Relaxed structures from a DFT study of a C vacancy near the interface of SiO2 on 4H-SiC(11-20)

They can include metastable forms and reference structures, such as a clean host or a free molecule. Learned potentials proposed many of the starting structures, and made any amorphous part.

A periodic cell (C159H8O114Si212, charge +1, net moment 1 μB), relaxed in HSE06:
493
Lattice="10.6618 10.0772 0 -10.6618 10.0772 0 0.455 0.5969 26.1351" pbc="T T T"
C -2.553 12.197 0.546
C 8.111 12.198 0.54
C -4.24 9.526 0.625
C 6.422 9.525 0.613
Si -7.854 10.235 0.632
Si 2.805 10.235 0.627
C -7.828 12.158 0.598
C 2.831 12.158 0.593
Si 4.577 5.193 0.739
C -6.106 7.083 0.667
C 4.555 7.081 0.674
Si -4.314 7.628 0.674
Si 6.348 7.625 0.674
Si -2.538 10.293 0.732
Si 8.125 10.294 0.724
Si 4.577 15.272 0.731
Si 1.032 2.641 0.776
C 0.942 4.537 0.795
C -4.32 4.603 0.834
Si -0.732 5.359 0.802
C -0.605 7.227 0.756
C -9.576 9.519 0.759
C 1.085 9.518 0.762
Si 1.029 12.718 0.775
Si -4.326 12.808 0.785
Si 6.338 12.811 0.775
C 0.938 14.613 0.793
C -4.321 14.678 0.839
Si -0.735 15.435 0.802
C -0.606 17.303 0.753
Si 1.181 7.675 0.905
Si 1.18 17.753 0.902
Si -1.633 2.735 2.142
Si -1.637 12.81 2.148
Si 0.134 0.176 2.228
C -3.384 7.115 2.233
C 7.276 7.112 2.233
Si -1.608 7.777 2.244
C -6.98 9.622 2.206
C 3.682 9.621 2.199
C -1.639 9.663 2.246
C 9.023 9.663 2.236
Si -5.205 10.23 2.171
Si 5.457 10.232 2.154
Si 0.132 10.254 2.232
Si -6.958 12.749 2.195
Si 3.704 12.752 2.183
C 3.689 14.634 2.25
Si -1.61 17.854 2.241
C 0.126 2.061 2.269
C -1.628 4.626 2.282
C 3.69 4.557 2.259
Si -3.404 5.232 2.318
Si 1.918 5.166 2.3
Si -6.937 7.719 2.256
Si 3.725 7.717 2.26
C -5.195 12.118 2.271
C 0.125 12.137 2.27
C 5.467 12.119 2.261
C -1.631 14.701 2.284
Si 1.916 15.244 2.296
Si -3.407 15.306 2.323
C 1.991 7.037 2.388
C 1.989 17.114 2.384
C -4.293 9.623 3.737
C 6.368 9.621 3.714
Si 2.805 10.256 3.736
C -7.863 12.144 3.75
C 2.799 12.144 3.739
C -2.523 12.17 3.731
C 8.14 12.171 3.723
Si 1.018 2.684 3.798
C -4.307 4.579 3.819
C 1.022 4.566 3.829
Si -0.745 5.219 3.814
Si 4.583 5.205 3.793
C -6.042 7.107 3.781
C -0.738 7.12 3.794
C 4.618 7.106 3.794
Si -4.274 7.739 3.771
Si 1.042 7.723 3.832
Si 6.385 7.737 3.769
C -9.628 9.614 3.768
C 1.04 9.614 3.775
Si -7.855 10.25 3.754
Si -2.521 10.278 3.771
Si 8.137 10.279 3.755
Si -4.307 12.763 3.791
Si 1.017 12.764 3.796
Si 6.36 12.769 3.776
C 1.02 14.643 3.827
C -4.31 14.654 3.826
Si -0.748 15.295 3.815
Si 4.585 15.287 3.782
C -0.744 17.196 3.792
Si 1.04 17.801 3.829
Si 0.138 0.171 5.307
C 0.13 2.061 5.327
Si -1.639 2.699 5.289
C -1.638 4.586 5.337
C 3.692 4.588 5.333
Si -3.412 5.218 5.336
Si 1.916 5.206 5.345
C -3.399 7.112 5.316
C 7.249 7.11 5.32
Si -6.958 7.728 5.31
Si -1.628 7.739 5.323
Si 3.698 7.731 5.317
C -6.969 9.617 5.296
C -1.622 9.63 5.318
C 3.712 9.618 5.276
C 9.018 9.628 5.297
Si -5.193 10.249 5.289
Si 0.163 10.254 5.319
Si 5.483 10.256 5.255
C -5.197 12.143 5.322
C 0.135 12.139 5.331
C 5.469 12.144 5.308
Si -6.974 12.766 5.299
Si -1.644 12.774 5.296
Si 3.698 12.781 5.273
C -1.643 14.661 5.338
C 3.693 14.661 5.317
Si -3.419 15.29 5.342
Si 1.916 15.287 5.341
Si -1.637 17.814 5.32
C 1.929 7.104 5.359
C 1.926 17.18 5.353
C -6.073 7.103 6.844
Si -4.299 7.731 6.845
C -9.642 9.617 6.85
C -4.305 9.619 6.834
C 6.358 9.619 6.802
Si -7.862 10.245 6.836
Si -2.53 10.253 6.845
Si 2.867 10.31 6.784
Si 8.141 10.258 6.83
C -7.867 12.14 6.836
C -2.537 12.148 6.839
C 8.128 12.148 6.831
C 2.803 12.169 6.819
Si 6.359 12.781 6.835
Si 1.017 2.683 6.863
C -4.306 4.585 6.864
C 1.024 4.574 6.875
Si -0.748 5.213 6.865
Si 4.571 5.217 6.875
C -0.736 7.114 6.86
C 4.563 7.156 6.889
Si 1.04 7.727 6.875
Si 6.361 7.734 6.851
C 1.094 9.62 6.887
Si -4.317 12.769 6.858
Si 1.012 12.774 6.861
C -4.315 14.666 6.874
C 1.024 14.656 6.873
Si -0.752 15.29 6.864
Si 4.582 15.288 6.853
C -0.747 17.185 6.855
Si 1.031 17.806 6.87
Si 5.471 10.305 8.288
C 0.122 2.063 8.403
Si -1.65 2.692 8.38
C -1.642 4.578 8.391
C 3.685 4.572 8.401
Si -3.415 5.211 8.395
Si 1.906 5.184 8.412
C -3.409 7.104 8.38
C 1.893 7.088 8.417
C 7.247 7.105 8.381
Si -6.966 7.724 8.375
Si -1.636 7.728 8.39
C -6.978 9.612 8.375
C -1.638 9.618 8.379
C 9.006 9.617 8.372
Si -5.201 10.244 8.375
Si 0.135 10.249 8.393
C -5.205 12.14 8.393
C 0.127 12.137 8.399
C 5.463 12.166 8.377
Si -6.983 12.755 8.377
Si -1.652 12.766 8.384
Si 3.684 12.771 8.364
C -1.641 14.654 8.392
C 3.689 14.65 8.39
Si -3.416 15.285 8.4
Si 1.915 15.284 8.404
C 1.92 17.178 8.399
Si -1.636 17.804 8.386
Si 0.126 20.325 8.387
Si 3.648 7.665 8.463
C -4.305 4.576 9.93
C 1.022 4.568 9.949
Si -0.754 5.2 9.925
Si 4.582 5.178 9.94
C -6.071 7.094 9.897
C -0.752 7.093 9.926
C 4.592 7.08 9.933
Si -4.297 7.724 9.913
Si 6.359 7.722 9.908
C -9.656 9.617 9.925
C -4.316 9.614 9.913
C 0.989 9.597 9.937
C 6.278 9.616 9.867
Si -7.876 10.237 9.913
Si -2.54 10.244 9.916
Si 8.1 10.249 9.892
C -7.88 12.13 9.902
C -2.544 12.138 9.92
C 2.8 12.069 9.87
C 8.111 12.139 9.914
Si 1.012 12.745 9.941
Si -4.321 12.757 9.937
Si 6.345 12.77 9.937
C -4.303 14.647 9.934
C 1.034 14.635 9.938
Si -0.745 15.277 9.921
Si 4.582 15.28 9.924
C -0.74 17.174 9.915
Si 1.03 17.802 9.929
Si 1.007 2.68 9.951
Si 1.009 7.707 9.951
Si 2.754 10.163 9.973
C -3.388 7.099 11.44
C 7.271 7.104 11.433
Si -6.962 7.706 11.424
C -6.989 9.597 11.448
C 8.98 9.617 11.43
Si -5.225 10.245 11.45
Si 5.431 10.248 11.443
Si -7 12.745 11.435
Si 3.669 12.734 11.421
C 3.69 14.619 11.447
C -1.631 14.651 11.45
Si -1.618 17.806 11.45
C 0.101 2.073 11.506
Si -1.667 2.684 11.458
C -1.636 4.57 11.452
C 3.69 4.551 11.467
Si -3.41 5.203 11.463
Si 1.922 5.196 11.484
C 1.923 7.092 11.467
Si -1.621 7.727 11.463
Si 3.698 7.688 11.458
C -1.664 9.615 11.452
C 3.679 9.577 11.472
Si 0.105 10.253 11.487
Si 10.767 10.252 11.461
C -5.222 12.137 11.476
C 0.109 12.148 11.504
C 5.442 12.134 11.468
Si -1.664 12.763 11.459
Si -3.409 15.28 11.463
Si 1.927 15.277 11.473
C 1.926 17.171 11.453
C -6.019 7.024 12.89
C 4.647 7.021 12.912
C -7.937 12.103 12.909
C 2.728 12.101 12.897
C 1.073 4.612 13.05
Si 4.593 5.145 13.012
Si -0.72 5.222 12.968
C -0.714 7.105 13
Si -4.287 7.732 12.95
Si 1.065 7.733 13.02
Si 6.378 7.732 12.951
C -4.366 9.623 12.98
C 0.99 9.611 13.009
C 6.294 9.622 12.967
Si -7.908 10.224 12.98
Si -2.589 10.221 12.985
Si 2.75 10.227 13.001
Si 8.072 10.221 12.973
C -2.582 12.118 12.988
C 8.075 12.117 12.985
Si -4.337 12.757 13.033
Si 6.325 12.758 13.03
C -4.287 14.641 13.013
C 6.371 14.639 13.01
C 1.076 14.692 13.041
Si 4.59 15.223 12.997
Si -0.716 15.304 12.963
C -0.714 17.186 12.99
Si 1.068 17.814 13.003
C 0.985 19.69 12.992
Si 1.007 2.714 13.06
Si 1.011 12.796 13.057
Si -1.693 2.724 14.435
Si -6.811 7.676 14.388
Si 3.854 7.675 14.406
C 8.977 9.552 14.448
Si -7.1 12.662 14.432
Si 3.562 12.667 14.421
Si -1.689 12.806 14.436
C -1.635 4.603 14.469
Si -3.385 5.295 14.49
C -3.41 7.155 14.495
C 2.071 7.201 14.535
C 7.257 7.157 14.494
Si -1.651 7.694 14.523
C -6.959 9.518 14.475
C 3.706 9.518 14.488
C -1.684 9.551 14.463
Si 0.024 10.213 14.511
Si 10.686 10.211 14.496
C -1.63 14.685 14.467
Si -3.381 15.374 14.491
C 2.069 17.279 14.522
Si -1.646 17.774 14.515
C 0.051 2.031 14.584
C 3.717 4.487 14.588
Si 1.986 5.318 14.599
Si -5.229 10.216 14.569
Si 5.436 10.218 14.564
C -5.312 12.113 14.558
C 0.056 12.112 14.585
C 5.349 12.113 14.551
C 3.717 14.567 14.577
Si 1.987 15.4 14.589
H -2.179 9.928 15.365
H 8.484 9.929 15.351
H -7.793 12.148 15.629
H 2.863 12.147 15.612
O -5.911 7.262 15.722
O 4.758 7.268 15.737
O -4.241 4.998 15.846
O 0.951 5.053 15.819
O -0.97 6.915 15.841
O -7.614 9.474 15.781
O -4.473 9.462 15.819
O 3.052 9.473 15.793
O 6.2 9.466 15.809
O 5.462 12.759 15.847
O -4.238 15.08 15.847
O 0.956 15.133 15.812
O -0.965 16.997 15.834
O 0.55 19.533 15.841
Si -0.655 5.308 15.906
O 0.556 9.461 15.855
O -5.192 12.76 15.853
Si -0.649 15.391 15.901
O 0.325 2.43 15.969
Si -4.378 7.819 15.968
Si 6.294 7.823 15.969
Si 1.777 8.405 15.964
O -2.206 12.416 15.957
O 8.449 12.409 15.954
O 0.332 12.513 15.968
Si -5.677 14.346 15.987
Si 4.98 14.347 15.981
Si 1.775 18.481 15.952
Si -0.982 2.802 16.931
Si -0.975 12.888 16.931
O -1.07 4.42 17.204
O -1.062 14.505 17.202
O 1.654 17.696 17.344
O 4.358 4.59 17.423
O -3.734 7.496 17.423
O 6.94 7.503 17.422
O 1.656 7.618 17.354
O 4.351 14.664 17.416
O -0.974 2.073 18.334
O -0.965 12.158 18.333
Si -3.512 8.123 18.916
Si 7.154 8.125 18.918
Si 1.713 17.882 18.946
Si 1.711 7.805 18.956
O -2.071 8.872 18.979
O 8.591 8.88 18.983
Si -6.121 14.362 18.991
Si 4.539 14.359 18.985
O -4.822 9.048 19.145
O 5.839 9.042 19.148
O -7.377 8.06 19.222
O 3.282 8.058 19.235
O 0.604 8.923 19.345
O -6.666 12.9 19.305
O 3.985 12.9 19.3
O 0.606 18.999 19.339
O -4.561 14.421 19.374
O 6.101 14.408 19.364
O -6.94 10.448 19.633
O 3.725 10.447 19.63
O 1.381 6.488 19.843
O 1.386 16.564 19.833
Si -1.344 2.127 19.903
O 3.72 5.337 19.87
Si -6.267 9.031 19.862
Si 4.396 9.03 19.867
Si -1.344 12.208 19.9
O 3.726 15.415 19.866
Si -0.846 9.219 20.002
Si -0.841 19.297 20.002
O -3.476 7.083 20.142
O 7.193 7.081 20.141
O -2.892 12.564 20.122
O 7.77 12.557 20.131
O 1.718 1.997 20.274
Si -7.354 11.831 20.266
Si 3.304 11.828 20.263
O 1.714 12.066 20.274
O -0.996 10.752 20.448
O 9.674 10.751 20.454
Si -3.786 13.789 20.647
Si 6.873 13.786 20.644
O -0.487 3.211 20.73
O -0.488 13.288 20.732
Si 2.455 5.718 20.79
Si 2.457 15.794 20.783
Si 0.992 2.992 21.316
O -2.93 4.879 21.33
Si 0.993 13.068 21.314
O -2.926 14.956 21.336
O 1.744 4.415 21.403
O -0.938 8.433 21.401
O -6.077 8.654 21.419
O 4.586 8.659 21.425
O 1.748 14.489 21.394
O -0.932 18.505 21.398
Si -3.49 6.363 21.589
Si -3.487 16.442 21.589
O -6.929 11.87 21.82
O 3.731 11.868 21.816
O -4.834 13.315 21.757
O 5.822 13.319 21.754
O 3.021 6.617 22.017
O 3.019 16.691 22.013
O -5.004 6.375 22.17
O 5.659 6.377 22.167
Si -6.259 7.374 22.387
Si 4.405 7.375 22.39
O -2.551 7.019 22.729
Si -5.647 12.296 22.683
Si 5.013 12.295 22.678
O -2.551 17.099 22.729
O 1.014 2.325 22.8
Si -1.671 8.366 22.829
O 1.013 12.403 22.8
Si -1.667 18.444 22.825
O -4.749 11.016 23.02
O 5.915 11.018 23.012
O -2.665 9.587 23.164
O 8.003 9.591 23.153
O -6.268 7.891 23.915
O 4.398 7.886 23.92
Si 7.206 10.75 23.942
O -0.529 8.286 23.982
Si -3.459 10.749 23.951
O -2.568 12.105 23.967
O 8.094 12.108 23.962
O -6.113 12.999 24.049
O 4.544 12.995 24.045
O -0.527 18.362 23.979
O -0.61 3.783 24.08
O -0.614 13.858 24.082
Si 0.868 3.144 24.181
Si 0.865 13.222 24.18
O 2.233 4.028 24.369
O 2.23 14.106 24.367
O -3.058 4.563 24.465
O -3.062 14.636 24.469
Si -2.004 3.31 24.772
Si -2.007 13.385 24.777
Si 3.65 3.672 25.138
Si 3.648 13.749 25.133
Si 3.963 8.348 25.391
Si -6.699 8.351 25.388
Si -0.354 8.98 25.421
O -4.171 10.481 25.412
O 6.492 10.476 25.4
Si -0.352 19.058 25.417
Si -2.884 5.796 25.529
O -3.206 7.415 25.488
O 7.452 7.411 25.488
O -6.785 9.987 25.499
O 3.877 9.984 25.498
O 9.158 10.113 25.545
Si -2.888 15.869 25.532
O 0.774 2.456 25.649
O 4.325 5.096 25.561
O 0.973 9.954 25.557
O -1.504 10.113 25.554
O 0.772 12.532 25.648
O 4.325 15.172 25.553
O 0.974 20.031 25.553
O -1.277 5.653 25.707
O 2.478 7.744 25.727
H 6.022 12.969 25.746
O -1.281 15.727 25.709
O 2.478 17.822 25.723
H -4.643 12.969 25.756
H 1.922 5.533 26.06
H 1.916 15.611 26.057

A periodic cell (C159H8O114Si212), relaxed in HSE06:
493
Lattice="10.6618 10.0772 0 -10.6618 10.0772 0 0.455 0.5969 26.1351" pbc="T T T"
C -2.549 12.199 0.546
C 8.118 12.203 0.535
C -4.234 9.53 0.628
C 6.429 9.529 0.606
Si -7.847 10.239 0.634
Si 2.81 10.237 0.622
C -7.822 12.163 0.6
C 2.835 12.162 0.586
Si 4.581 5.197 0.745
C -6.101 7.088 0.665
C 4.559 7.085 0.677
Si -4.308 7.632 0.676
Si 6.352 7.629 0.675
Si -2.532 10.296 0.737
Si 8.131 10.297 0.72
Si 4.582 15.277 0.73
Si 1.038 2.646 0.78
C 0.948 4.542 0.795
C -4.314 4.608 0.83
Si -0.726 5.363 0.804
C -0.599 7.231 0.757
C -9.568 9.522 0.757
C 1.09 9.522 0.762
Si 1.033 12.72 0.777
Si -4.322 12.811 0.789
Si 6.344 12.816 0.772
C 0.942 14.616 0.792
C -4.318 14.68 0.842
Si -0.732 15.437 0.804
C -0.602 17.306 0.751
Si 1.186 7.679 0.909
Si 1.185 17.756 0.903
Si -1.627 2.739 2.142
Si 5.462 10.236 2.145
Si 0.142 0.18 2.227
C -3.378 7.119 2.232
C 7.28 7.114 2.232
Si -1.602 7.781 2.249
C -6.973 9.627 2.206
C 3.688 9.627 2.186
C -1.632 9.666 2.248
C 9.032 9.667 2.227
Si -5.197 10.235 2.176
Si 0.14 10.256 2.239
Si -6.953 12.754 2.2
Si -1.632 12.813 2.152
Si 3.709 12.756 2.18
C 3.694 14.64 2.245
Si -1.606 17.857 2.242
C 0.133 2.064 2.268
C -1.622 4.63 2.281
C 3.695 4.561 2.263
Si -3.399 5.236 2.317
Si 1.923 5.171 2.306
Si -6.932 7.723 2.257
Si 3.73 7.723 2.268
C -5.19 12.122 2.274
C 0.129 12.14 2.269
C 5.472 12.124 2.253
C -1.628 14.704 2.284
Si 1.92 15.247 2.298
Si -3.404 15.308 2.327
C 1.996 7.042 2.391
C 1.994 17.117 2.384
C -4.284 9.628 3.741
C 6.381 9.625 3.693
Si 2.817 10.261 3.733
Si 8.145 10.282 3.749
C -2.518 12.172 3.732
C 2.804 12.151 3.729
C 8.145 12.176 3.717
Si 1.023 2.689 3.801
C -4.302 4.585 3.815
C 1.026 4.571 3.832
Si -0.739 5.224 3.816
Si 4.585 5.213 3.804
C -6.036 7.113 3.779
C -0.732 7.125 3.795
C 4.62 7.113 3.803
Si -4.268 7.744 3.774
Si 1.05 7.729 3.841
Si 6.387 7.742 3.771
C -9.621 9.617 3.765
C 1.05 9.619 3.777
Si -7.85 10.254 3.756
Si -2.507 10.281 3.78
C -7.858 12.149 3.753
Si -4.302 12.767 3.796
Si 1.023 12.766 3.798
Si 6.364 12.773 3.772
C 1.022 14.646 3.825
C -4.308 14.657 3.829
Si -0.747 15.297 3.818
Si 4.59 15.294 3.78
C -0.743 17.199 3.792
Si 1.042 17.804 3.831
C 3.727 9.632 5.244
Si 5.495 10.257 5.233
Si 0.142 0.171 5.304
C 0.134 2.061 5.324
Si -1.635 2.703 5.287
C -1.634 4.59 5.335
C 3.695 4.601 5.345
Si -3.408 5.223 5.334
C -3.393 7.118 5.315
C 7.243 7.115 5.324
Si -6.956 7.73 5.311
Si -1.619 7.743 5.33
Si 3.702 7.753 5.338
C -6.965 9.619 5.297
C -1.603 9.634 5.326
C 9.026 9.631 5.287
Si -5.189 10.252 5.293
Si 0.199 10.253 5.342
C -5.195 12.146 5.324
C 0.141 12.14 5.33
C 5.475 12.15 5.297
Si -6.97 12.777 5.308
Si -1.638 12.774 5.3
Si 3.7 12.789 5.267
C -1.644 14.662 5.339
C 3.697 14.672 5.309
Si -3.422 15.296 5.35
Si 1.918 15.288 5.342
Si -1.641 17.817 5.322
Si 1.919 5.213 5.354
C 1.932 7.109 5.367
C 1.927 17.183 5.352
C -6.072 7.104 6.843
Si -4.297 7.73 6.846
C -9.642 9.616 6.848
C -4.301 9.619 6.834
C 6.377 9.632 6.773
Si -7.863 10.245 6.837
Si -2.522 10.253 6.849
Si 3.003 10.332 6.825
Si 8.139 10.259 6.819
C -7.866 12.139 6.837
C -2.538 12.149 6.84
C 2.809 12.195 6.798
C 8.133 12.151 6.823
Si 6.364 12.788 6.829
Si 1.017 2.682 6.864
C -4.302 4.592 6.856
C 1.024 4.568 6.877
Si -0.744 5.215 6.868
Si 4.559 5.253 6.9
C -0.73 7.117 6.864
C 4.535 7.203 6.938
Si 1.056 7.733 6.895
Si 6.343 7.752 6.86
C 1.154 9.626 6.909
Si -4.318 12.776 6.862
Si 1.025 12.77 6.858
C -4.325 14.676 6.878
C 1.022 14.657 6.871
Si -0.752 15.289 6.865
Si 4.582 15.288 6.852
C -0.751 17.185 6.854
Si 1.027 17.804 6.871
Si 5.365 10.325 8.19
C 0.12 2.058 8.402
Si -1.653 2.686 8.376
C -1.644 4.573 8.389
C 3.679 4.567 8.41
Si -3.417 5.208 8.394
Si 1.901 5.182 8.421
C -3.41 7.102 8.38
C 1.87 7.061 8.436
C 7.239 7.105 8.383
Si -6.969 7.719 8.375
Si -1.636 7.724 8.393
C -6.979 9.608 8.374
C -1.631 9.613 8.38
C 8.998 9.614 8.364
Si -5.201 10.241 8.375
Si 0.157 10.236 8.4
Si 10.779 10.243 8.385
C -5.207 12.136 8.394
C 0.13 12.127 8.394
C 5.473 12.189 8.359
Si -6.985 12.755 8.38
Si -1.647 12.759 8.384
Si 3.687 12.763 8.354
C -1.644 14.648 8.391
C 3.686 14.651 8.388
Si -3.421 15.286 8.403
Si 1.914 15.277 8.403
C 1.917 17.174 8.398
Si -1.647 17.801 8.385
Si 3.584 7.777 8.572
C 6.225 9.616 9.824
C 2.812 12.003 9.842
C -4.308 4.571 9.928
Si -0.762 5.188 9.929
Si 4.575 5.174 9.948
C -6.075 7.086 9.897
C -0.772 7.077 9.936
Si -4.301 7.717 9.913
Si 6.33 7.722 9.902
C -9.662 9.608 9.922
C -4.317 9.607 9.913
Si 2.781 10.006 9.928
Si -7.881 10.23 9.912
Si -2.537 10.235 9.917
Si 8.06 10.239 9.87
C -7.884 12.121 9.903
C -2.544 12.129 9.919
C 8.104 12.131 9.907
Si 1.03 12.708 9.933
Si -4.321 12.75 9.937
Si 6.338 12.761 9.922
C -4.308 14.636 9.935
C 1.036 14.613 9.935
Si -0.744 15.263 9.919
Si 4.578 15.269 9.921
C -0.745 17.163 9.913
Si 1.024 17.793 9.926
Si 1.001 2.671 9.952
C 1.013 4.554 9.955
C 4.582 7.052 9.962
Si 0.986 7.69 9.96
C 0.965 9.575 9.961
C -3.398 7.089 11.444
C 7.26 7.098 11.43
Si -6.969 7.695 11.421
C -6.996 9.586 11.447
C 8.96 9.607 11.414
Si -5.229 10.235 11.448
Si 5.41 10.228 11.425
Si -7.006 12.734 11.437
Si 3.659 12.695 11.396
C -1.637 14.64 11.448
C 3.683 14.595 11.438
C 1.92 17.157 11.45
Si -1.631 17.796 11.442
C 0.092 2.06 11.506
Si -1.677 2.669 11.453
C 3.683 4.535 11.476
C -1.644 4.556 11.455
Si -3.418 5.193 11.461
Si 1.916 5.183 11.489
C 1.913 7.077 11.479
Si -1.633 7.717 11.469
Si 3.696 7.669 11.481
C -1.674 9.604 11.461
C 3.666 9.553 11.511
Si 0.1 10.235 11.49
Si 10.751 10.24 11.452
C -5.227 12.126 11.477
C 0.107 12.133 11.501
C 5.437 12.118 11.459
Si -1.664 12.751 11.456
Si -3.416 15.272 11.46
Si 1.923 15.259 11.466
C -6.029 7.008 12.888
C 4.641 7 12.936
Si -4.298 7.719 12.95
Si 6.369 7.719 12.95
C -7.945 12.088 12.91
C 2.721 12.084 12.889
Si 4.586 5.129 13.018
Si -0.729 5.209 12.969
C -0.725 7.092 13.007
Si 1.057 7.72 13.027
C -4.376 9.61 12.982
C 0.979 9.596 13.02
C 6.283 9.609 12.96
Si -7.918 10.211 12.976
Si -2.597 10.208 12.988
Si 2.742 10.208 13.008
Si 8.059 10.206 12.961
C -2.586 12.106 12.988
C 8.067 12.102 12.982
Si -4.341 12.745 13.032
Si 6.314 12.742 13.019
C -4.292 14.628 13.015
C 6.363 14.625 13.008
C 1.07 14.678 13.037
Si 4.581 15.204 12.987
Si -0.722 15.292 12.958
C -0.723 17.174 12.984
Si 1.059 17.8 12.996
C 0.973 19.676 12.986
Si 0.998 2.7 13.059
C 1.064 4.598 13.056
Si 1.006 12.78 13.05
Si -1.704 2.708 14.432
Si -6.82 7.661 14.385
Si 3.848 7.663 14.422
C 8.968 9.539 14.439
Si -7.109 12.647 14.433
Si 3.555 12.652 14.409
Si -1.693 12.794 14.433
C -1.646 4.589 14.471
Si -3.396 5.281 14.487
C -3.42 7.142 14.497
C 7.251 7.144 14.494
C 2.063 7.187 14.547
Si -1.661 7.682 14.526
C -6.969 9.504 14.473
C -1.694 9.539 14.47
C 3.694 9.507 14.503
Si 0.016 10.2 14.514
Si 10.676 10.197 14.489
C 5.341 12.1 14.544
C -1.635 14.674 14.466
Si -3.387 15.361 14.49
C 2.059 17.266 14.518
Si -1.653 17.762 14.508
C 0.04 2.017 14.583
C 3.708 4.471 14.595
Si 1.976 5.305 14.603
Si -5.239 10.203 14.566
Si 5.427 10.205 14.557
C -5.318 12.1 14.558
C 0.051 12.099 14.584
C 3.708 14.552 14.572
Si 1.98 15.385 14.582
H 8.471 9.918 15.339
H -2.19 9.914 15.372
H -7.797 12.128 15.63
H 2.858 12.134 15.603
O -5.922 7.25 15.723
O -4.251 4.989 15.846
O 0.939 5.04 15.825
O -0.985 6.901 15.848
O 4.754 7.259 15.755
O -4.487 9.45 15.82
O -7.625 9.46 15.779
O 3.051 9.454 15.817
O 6.198 9.457 15.804
O 5.459 12.748 15.84
O -4.243 15.065 15.848
O 0.952 15.123 15.811
O -0.968 16.988 15.83
O 0.54 19.52 15.837
Si -0.667 5.295 15.906
O 0.548 9.452 15.863
O -5.198 12.745 15.856
Si -0.653 15.381 15.896
Si 1.764 18.468 15.945
O 0.317 2.414 15.969
Si -4.389 7.807 15.965
Si 6.291 7.815 15.967
Si 1.769 8.394 15.971
O -2.21 12.407 15.958
O 8.44 12.394 15.955
O 0.329 12.504 15.968
Si -5.682 14.332 15.986
Si 4.971 14.334 15.972
Si -0.99 2.789 16.928
Si -0.977 12.881 16.927
O -1.081 4.406 17.206
O -1.065 14.498 17.201
O 1.647 17.688 17.342
O 4.357 4.578 17.425
O -3.746 7.49 17.426
O 6.944 7.499 17.422
O 1.643 7.609 17.365
O 4.345 14.653 17.411
O -0.977 2.064 18.334
O -0.965 12.153 18.332
Si -3.519 8.122 18.914
Si 7.158 8.121 18.915
Si 1.711 17.879 18.941
Si 1.702 7.809 18.962
O -2.078 8.87 18.98
O 8.592 8.883 18.983
Si -6.122 14.362 18.993
Si 4.538 14.361 18.979
O -4.825 9.052 19.148
O -7.379 8.06 19.217
O 3.273 8.066 19.242
O 5.84 9.032 19.15
O 0.598 8.931 19.349
O -6.65 12.895 19.317
O 3.968 12.912 19.312
O 0.608 18.998 19.339
O -4.564 14.436 19.384
O 6.101 14.399 19.355
O -6.949 10.446 19.64
O 3.744 10.455 19.627
O 1.387 16.562 19.833
Si -1.344 2.124 19.903
O 3.706 5.333 19.864
O 1.373 6.497 19.858
Si -6.271 9.029 19.861
Si 4.397 9.03 19.868
Si -1.347 12.209 19.897
O 3.738 15.429 19.859
Si -0.854 9.221 20.004
Si -0.839 19.297 20.002
O -3.483 7.083 20.142
O 7.206 7.08 20.141
O -2.892 12.573 20.117
O 7.771 12.554 20.135
O 1.723 2.006 20.276
Si -7.351 11.832 20.274
Si 3.304 11.826 20.268
O 1.71 12.045 20.281
O 9.679 10.75 20.458
O -1.01 10.753 20.452
Si 6.871 13.785 20.639
O -0.487 3.21 20.729
O -0.485 13.287 20.728
Si -3.786 13.795 20.651
Si 2.45 5.721 20.794
Si 2.464 15.791 20.777
Si 0.991 2.995 21.32
O -2.933 4.88 21.325
Si 0.995 13.061 21.312
O -2.922 14.957 21.342
O 1.736 4.421 21.41
O -0.941 8.434 21.402
O -6.082 8.65 21.417
O 4.584 8.66 21.428
O 1.762 14.477 21.376
O -0.926 18.503 21.396
Si -3.492 6.364 21.589
Si -3.481 16.444 21.59
O 5.815 13.323 21.745
O -6.926 11.869 21.828
O 3.731 11.864 21.821
O -4.831 13.316 21.761
O 3.026 6.615 22.02
O 3.018 16.686 22.012
O -5.006 6.374 22.172
O 5.663 6.381 22.162
Si -6.261 7.372 22.389
Si 4.409 7.376 22.393
O -2.552 7.02 22.726
Si -5.642 12.297 22.688
Si 5.015 12.298 22.678
O -2.547 17.104 22.73
O 1.017 2.326 22.802
Si -1.672 8.367 22.832
O 1.013 12.407 22.8
Si -1.661 18.447 22.825
O -4.744 11.018 23.023
O 5.925 11.025 23.005
O 8.011 9.598 23.143
O -2.664 9.59 23.163
O -6.27 7.893 23.914
O 4.403 7.884 23.923
Si 7.216 10.757 23.937
O -0.528 8.289 23.983
Si -3.453 10.753 23.956
O -2.564 12.11 23.965
O 8.102 12.116 23.955
O 4.547 13.001 24.042
O -0.52 18.367 23.977
O -0.602 3.788 24.078
O -6.107 13.004 24.051
O -0.612 13.863 24.079
Si 0.875 3.148 24.183
Si 0.867 13.228 24.181
O 2.241 4.029 24.366
O 2.233 14.111 24.359
O -3.049 4.571 24.461
O -3.059 14.64 24.47
Si -1.997 3.316 24.771
Si -2.003 13.388 24.78
Si 3.656 3.676 25.144
Si 3.65 13.754 25.132
Si 3.968 8.35 25.394
Si -6.695 8.355 25.389
Si -0.351 8.983 25.424
O -4.166 10.487 25.414
O 6.5 10.476 25.391
Si -0.347 19.062 25.418
Si -2.877 5.802 25.529
O -3.2 7.421 25.486
O 7.454 7.413 25.487
O -6.779 9.991 25.497
O 3.878 9.987 25.487
O 9.164 10.119 25.537
O 4.33 15.177 25.548
Si -2.885 15.872 25.536
O 0.781 2.461 25.649
O 4.329 5.101 25.563
O 0.973 9.959 25.557
O -1.504 10.115 25.554
O 0.775 12.538 25.646
O 0.979 20.036 25.552
O -1.27 5.658 25.705
O 2.481 7.748 25.728
H 6.032 12.979 25.738
O -1.278 15.73 25.709
O 2.482 17.826 25.722
H -4.639 12.972 25.759
H 1.93 5.539 26.062
H 1.92 15.613 26.056
